Cs2TeI5Br in I4mm by r2SCAN+rVV10 → net magnetic moment μ 0.00 Bohr magnetons per atom
LaAu2Sn2 in P4/nmm by DFT-r2SCAN → theoretical electronic band gap 0.00 eV
Sr(OH)2·H2O in Pm by r2SCAN+rVV10 → V/N 9.5 Å³ per atom
AgVOF5 in Imm2 by r2SCAN+rVV10 → net magnetic moment μ 0.00 Bohr magnetons per atom
CaGdAgS3 in C2/m by r2SCAN+rVV10 → net magnetic moment μ 0.00 Bohr magnetons per atom
MnCO3·2H2O in C2/c by r2SCAN+U+rVV10 → theoretical electronic band gap 3.94 eV
Re6BeB2 in Pbcn by DFT-r2SCAN → V/N 11.7 Å³ per atom
GdCmO3 in P-3m1 by DFT-HSE06 → theoretical direct band gap 4.71 eV
Na2InSbS4 in C2 by DFT-r2SCAN → formation energy -0.89 eV atom⁻¹
K3CuCoO5 in P1 by the learned potential PET-OMATPES, at its own relaxed structure and not DFT's → volume V after geometry optimisation with a machine-learned force field 17.85 Å³ per atom, MLIP formation energy (MLIP-relaxed structures) -1.319 eV atom⁻¹, formation energy with respect to competing phases, with relaxations and energies from the same ML interatomic potential 35 meV atom⁻¹
Ca2CuNiN2 in P42/mnm by DFT-r2SCAN → V/N 14.9 Å³ per atom
InSe in C2/m by DFT-HSE06 → theoretical direct band gap 1.22 eV; vs experimental value: InSe (layered): smallest direct gap = 1.42 eV (optical)